First-principles data

* Mn<sub>3</sub>B (space group Cmcm, #63), (010)-oriented surface: DFT (r2SCAN) (remark: on (010), next to Mn) DFT-r2SCAN reaction barrier for H<sub>2</sub>O dissociation from the adsorbed molecular precursor 0.72 eV, ΔE‡_diss from H<sub>2</sub>O(g) (r²SCAN) 0.18 eV, E<sub>FS</sub>(H<sub>2</sub>O dissociation, adjacent fragments, r²SCAN) -1.78 eV, r2SCAN saddle-point energy for H<sub>2</sub>O dissociation 0.176 eV
* Gd<sub>3</sub>Mg<sub>3</sub>In<sub>2</sub>Pb (space group P-62m, #189), (11-21)-oriented surface: DFT (r2SCAN) (remark: on the MgPb side of (11−21), O next to Gd and Mg, H to Gd and In) DFT-r2SCAN reaction barrier for H<sub>2</sub>O dissociation from the adsorbed molecular precursor 0.32 eV, r2SCAN saddle-point energy for H<sub>2</sub>O dissociation -0.579 eV
* hexagonal Pd<sub>2</sub>Ge (space group P-62m, #189), (11-21)-oriented surface: DFT (r2SCAN) (remark: on the first side of (11−21), O next to Ge, H to Pd) DFT-r2SCAN reaction barrier for H<sub>2</sub>O dissociation from the adsorbed molecular precursor 0.99 eV, ΔE‡_diss from H<sub>2</sub>O(g) (r²SCAN) 0.69 eV, E<sub>FS</sub>(H<sub>2</sub>O dissociation, adjacent fragments, r²SCAN) -0.25 eV, r2SCAN saddle-point energy for H<sub>2</sub>O dissociation 0.688 eV
* Ni<sub>3</sub>Pt (space group Pmmm, #47), (101)-oriented surface: DFT (r2SCAN) (remark: on (101), O next to Ni, H to Ni and Pt) DFT-r2SCAN reaction barrier for H<sub>2</sub>O dissociation from the adsorbed molecular precursor 0.77 eV, ΔE‡_diss from H<sub>2</sub>O(g) (r²SCAN) 0.29 eV, E<sub>FS</sub>(H<sub>2</sub>O dissociation, adjacent fragments, r²SCAN) -0.99 eV, r2SCAN saddle-point energy for H<sub>2</sub>O dissociation 0.286 eV